Simulation summary

r2SCAN run on rhombohedral CdPdF6 (R-3) finished: ΔH_f = -1.9 eV/atom
r2SCAN run on tetragonal Ba7SrTi8O24 (I4mm) finished: ΔH_f = -3.4 eV/atom
r2SCAN run on rhombohedral Zr3O2 (R-3c) finished: ΔH_f = -2.3 eV/atom
r2SCAN run on trigonal RbSc(SO4)2 (P-3m1) finished: ΔH_f = -2.2 eV/atom